Compound	Space group	Case	Theory	Result	measured
Mg3SeTe2	P3m1, #156	-	GGA-PBEsol	VRH shear modulus G 12.48 GPa; polycrystalline Young's modulus (Hill) 33.82 GPa; elastic tensor component C11 59.15 GPa; elastic tensor component C12 30.05 GPa; elastic tensor component C13 26.98 GPa	-
fcc aluminium	-	-	MACE-MPA-0 (machine-learned potential)	VRH shear modulus G 27.56 GPa; polycrystalline Young's modulus (Hill) 74.33 GPa; elastic tensor component C11 115.0 GPa; elastic tensor component C12 65.06 GPa; elastic tensor component C44 29.42 GPa	shear modulus 25 GPa (approximate), Young's modulus 69 GPa (bulk), C11 108.2 GPa (fcc, single crystal, 298 K), C12 60.8 GPa (fcc, single crystal), C44 28.34 GPa (single crystal, 298 K)
Ta3ZrC4	Pmmm, #47	-	PET-OMat-S (machine-learned potential)	VRH shear modulus G 184.8 GPa; polycrystalline Young's modulus (Hill) 456.3 GPa	-
AlInAsSb	P3m1, #156	keeping the InAlPSb lattice	GGA-PBEsol	VRH shear modulus G 25.89 GPa; polycrystalline Young's modulus (Hill) 69.02 GPa; elastic tensor component C11 107.2 GPa; elastic tensor component C12 54.02 GPa; elastic tensor component C13 41.81 GPa; elastic tensor component C33 129.6 GPa	-